Calculated properties

When the gas-phase insertion YCl3 + SiF2 → Y(SiClF2)Cl2 is calculated with PBE0-D3(BJ)//ωB97X-D3(BJ) (remark: the same calculation in ωB97M-V missed its lab check on activation energies), the Δ‡H at 298 K (singlet PES, referenced to separated reactants) is -33.4 kJ mol⁻¹.
When the bimolecular gas-phase abstraction step SiH3 + WOF4 → SiH3F + WOF3 is calculated with CCSD(T)//ωB97X-D3(BJ) (remark: the same calculation in ωB97M-V missed its lab check on activation energies; a lower saddle may exist; strong spin-orbit coupling is left out; its basis overbinds saddles with such heavy atoms, so the barrier is probably too low), the enthalpy of activation at 298 K (doublet pathway, from separated reactants) is 24.6 kJ mol⁻¹.
When the gas-phase abstraction Ru(PhEt)(chd) + F → Ru(cyclo[C(CH2CH2)CHCHCHCHCH])(chd) + HF (PhEt: ethylbenzene, chd: 1,3-cyclohexadiene) is calculated with PW6B95-D3(BJ)//ωB97X-D3(BJ) (remark: the same calculation in ωB97M-V missed its lab check on activation energies), the enthalpy of activation at 298 K (doublet pathway, from separated reactants) is -110.1 kJ mol⁻¹.
When the bimolecular gas-phase exchange SiBr2(CH3)2 + Al(CH3)3 → SiBr(CH3)3 + Al(CH3)2Br is calculated with PW6B95-D3(BJ)//ωB97X-D3(BJ) (remark: not checked against measurements), the Δ‡H at 298 K (singlet PES, referenced to separated reactants) is 74.9 kJ mol⁻¹.
We ran PW6B95-D3(BJ)//ωB97X-D3(BJ) on the bimolecular gas-phase abstraction step OH + Pt(CH3)2(CO)2 → H2O + Pt(CH2)(CH3)(CO)2 (remark: the same calculation in ωB97M-V missed its lab check on activation energies) and found that its enthalpy of activation at 298 K (doublet pathway, from separated reactants) is -13.0 kJ mol⁻¹.
When the gas-phase ligand exchange Ti(N(CH3)2)4 + Al(CH3)2Cl → Ti(N(CH3)2)3Cl + Al(N(CH3)2)(CH3)2 is calculated with PW6B95-D3(BJ)//ωB97X-D3(BJ) (remark: not checked against measurements; the saddle lies below the separated products; a lower saddle may exist), the Δ‡H at 298 K (singlet PES, referenced to separated reactants) is -80.3 kJ mol⁻¹.
We ran r2SCAN-D4//ωB97X-D3(BJ) on the gas-phase reaction RuO(OH)F3 + H2O → RuO(OH)2F2 + HF (remark: the same calculation in ωB97M-V missed its lab check on activation energies) and found that its Δ‡H at 298 K (singlet PES, referenced to separated reactants) is -8.0 kJ mol⁻¹.
When the bimolecular gas-phase exchange RuOF4 + SiH2Cl2 → RuH(O)F3 + SiHCl2F is calculated with PW6B95-D3(BJ)//ωB97X-D3(BJ) (remark: not checked against measurements), the Δ‡H at 298 K (singlet PES, referenced to separated reactants) is 40.8 kJ mol⁻¹.
We ran ωB97M-V//ωB97X-D3(BJ) on the gas-phase abstraction MoH2Cp2 + F → MoHCp2 + HF (remark: this method missed its lab check on activation energies) and found that its enthalpy of activation at 298 K (doublet pathway, from separated reactants) is -193.4 kJ mol⁻¹.
When the gas-phase reaction SiHF2CH3 + HF → SiHF3 + CH4 is calculated with CCSD(T)//ωB97X-D3(BJ) (remark: the same calculation in ωB97M-V missed its lab check on activation energies), the Δ‡H at 298 K (singlet PES, referenced to separated reactants) is 142.6 kJ mol⁻¹.
When the bimolecular gas-phase exchange SiHCl3 + Ga(CH3)3 → SiCl3CH3 + GaH(CH3)2 is calculated with ωB97M-V//ωB97X-D3(BJ) (remark: not checked against measurements), the Δ‡H at 298 K (singlet PES, referenced to separated reactants) is 94.1 kJ mol⁻¹.
We ran ωB97M-V//ωB97X-D3(BJ) on the gas-phase ligand exchange HfCl4 + GeH4 → HfHCl3 + GeH3Cl (remark: not checked against measurements) and found that its Δ‡H at 298 K (singlet PES, referenced to separated reactants) is 141.4 kJ mol⁻¹.
We ran ωB97M-V//ωB97X-D3(BJ) on the gas-phase protolysis Ta(CH3)2(OH)Cl2 + H2O → Ta(CH3)(OH)2Cl2 + CH4 (remark: this method missed its lab check on activation energies) and found that its Δ‡H at 298 K (singlet PES, referenced to separated reactants) is 28.1 kJ mol⁻¹.
When the oxidative addition Pt(CH3)2(CO)(g) + H2O(g) → PtH(CH3)2(OH)(CO)(g) is calculated with CCSD(T)//ωB97X-D3(BJ) (remark: the same calculation in ωB97M-V missed its lab check on activation energies; its basis overbinds saddles with such heavy atoms, so the barrier is probably too low), the Δ‡H at 298 K (singlet PES, referenced to separated reactants) is 98.2 kJ mol⁻¹.
When the gas-phase silylation W((CH3)3CN)2(N(CH3)2)2 + Si2H6 → W((CH3)3CN)2(N(CH3)2)(SiH3) + SiH3N(CH3)2 is calculated with r2SCAN-D4//ωB97X-D3(BJ) (remark: not checked against measurements), the Δ‡H at 298 K (singlet PES, referenced to separated reactants) is 72.5 kJ mol⁻¹.
We ran r2SCAN-D4//ωB97X-D3(BJ) on the gas-phase ligand exchange Ti(CH3)2Cp2 + SiH3N(CH3)2 → Ti(N(CH3)2)(CH3)Cp2 + SiH3CH3 (remark: not checked against measurements) and found that its Δ‡H at 298 K (singlet PES, referenced to separated reactants) is 155.4 kJ mol⁻¹.